DFT results

At the r²SCAN level, NiPdO4 (P2/c) shows a density of 5.71 g/cm³, an energy above competing phases of 40 meV/atom and a cohesive energy of 3.99 eV/atom.
At the HSE06 with charge correction, band edges from PBE+U corrected to HSE06 level, Ca in a 400 nm thick Ga20In16N36 layer doped to 3 × 10¹⁶ cm⁻³ shows a level above the valence edge of 0.4818 eV.
At the r²SCAN level, HfTl (P-3m1) shows a calculated band gap of 0.00 eV.
At the r²SCAN+rVV10 level, Zr3Hg2H4 (I4/mmm) shows a density of 9.57 g/cm³, an energy above competing phases of 30 meV/atom, a cohesive energy of 3.67 eV/atom and a states at Fermi level of 0.37 per eV per atom.
According to r²SCAN, BaZnBr4 (Pnna) has a density of 4.31 g/cm³, an energy above competing phases of -4 meV/atom and a cohesive energy of 3.27 eV/atom.
According to r²SCAN, Ba3PbAlF5 (R-3m) has a formation energy of -3.17 eV per atom.
According to r²SCAN, cesium zirconate (Cmcm) has a formation energy of -2.67 eV per atom.
According to r²SCAN, CaBe2Ge2-type HoIr2Si2 (remark: 4f moments left out) has a net magnetic moment of 0.00 μB per atom.
According to r²SCAN, Hf2Nb3Ge4 (Pnma) has a net magnetic moment of 0.00 μB per atom.
According to r²SCAN, the CaLaGe3 (010) surface (Cmcm) has a work function of 2.25 eV.
According to r²SCAN, NaMgAsO4 (Pnma) has a calculated band gap of 4.47 eV.
According to r²SCAN, ScAl3O6 (R3) has a formation energy of -3.39 eV per atom.